compound	system	theory	remark	result
amorphous SiO2 with 4.1 OH per nm²	reaction O-[C3H9Si]* + Ru(dmpd)2 → O-Ru(dmpd)* + [C3H9Si]dmpd (Ru(dmpd)2 = bis(2,4-dimethylpentadienyl)ruthenium) at a full inhibitor layer of (dimethylamino)trimethylsilane (bound by SiMe3(NMe2) + H* → SiC3H9* + C2H7N; 2.8 per nm²), 1.45 nm² cell	ωB97M-V//r²SCAN+rVV10	not checked against measurements; from a constrained structure, not a true saddle; one patch of a glass that a learned potential made; the slab has a lower form	TS energy relative to separated reactants 3.86 eV; activation energy from the adsorbed state 4.56 eV
bare Ru(0001) slab	reaction Ru(tmm)(CO)3 → C7H5O3Ru* + H* (by C-H scission; Ru(tmm)(CO)3 = tricarbonyl(trimethylenemethane)ruthenium) at a full inhibitor layer of hexanethiol (bound by HexSH → C6H13S* + ½ H2; 5.7 per nm²), 1.57 nm² periodic slab model	optB88-vdW//r²SCAN+rVV10	not checked against measurements; from a constrained structure, not a true saddle; the inhibitors move aside, over an unknown barrier	TS energy relative to separated reactants 4.26 eV; activation energy from the adsorbed state 4.67 eV; inhibitor-induced shift in transition-state energy (inhibited minus uninhibited surface, each at its best site) 6.98 eV
amorphous Si3N4 with surface densities of 4.3 NH2 and 4.3 NH per nm²	reaction N-H* + MoO2Cl2 → N-MoO2Cl* + HCl at a full inhibitor layer of HCOOH (bound by HCOOH + NH2* → CHO2* + NH3; 4.3 per nm²), less one molecule per cell,, 1.16 nm² periodic slab model	HSE06-D3(BJ)//r²SCAN+rVV10	not checked against measurements; its edge-sharing tetrahedra may be unusually reactive; one patch of a glass that a learned potential made; the slab has a lower form	TS energy relative to separated reactants -0.07 eV; activation energy from the adsorbed state 1.18 eV; reaction energy with the products still adsorbed, referenced to the separated reactants -0.85 eV; ΔE_rxn (separated reactants → separated products) -0.41 eV
amorphous HfO2 surface bearing 6.7 OH groups per nm²	reaction O-H* + MoO2Cl2 → O-MoO2Cl* + HCl at a full inhibitor layer of butylphosphonic acid (bound by BuPO3H2 + OH* → PC4H10O3* + H2O; 3.3 per nm²), less one molecule per cell,, 1.19 nm² periodic slab model	optB88-vdW//r²SCAN+rVV10	not checked against measurements; one patch of a glass that a learned potential made	TS energy relative to separated reactants -0.22 eV; activation energy from the adsorbed state 0.85 eV; inhibitor-induced shift in transition-state energy (inhibited minus uninhibited surface, each at its best site) 0.75 eV; reaction energy with the products still adsorbed, referenced to the separated reactants -0.52 eV; ΔE_rxn (separated reactants → separated products) -0.45 eV
bare W(110) slab	reaction SiH3(NiPr2) → SiH2(NiPr2)* + H* (SiH3(NiPr2) = (diisopropylamino)silane) at a full inhibitor layer of butanethiol (bound by BuSH → C4H9* + S* + ½ H2; 2.7 per nm²), less one molecule per cell,, 1.48 nm² periodic slab model	optB88-vdW//r²SCAN+rVV10	not checked against measurements; from a constrained structure, not a true saddle	TS energy relative to separated reactants -2.61 eV; activation energy from the adsorbed state 0.10 eV
amorphous Al2O3 surface bearing 7.2 OH groups per nm²	reaction O-H* + MoO2Cl2 → O-MoO2Cl* + HCl at a full inhibitor layer of butyltrihydroxysilane (bound by Si(nBu)(OH)3 + OH* → SiC4H11O3* + H2O; 3.6 per nm²), 1.11 nm² periodic slab model	r²SCAN+rVV10	not checked against measurements; from a constrained structure, not a true saddle; one patch of a glass that a learned potential made; the slab has a lower form	TS energy relative to separated reactants 0.29 eV; activation energy from the adsorbed state 1.13 eV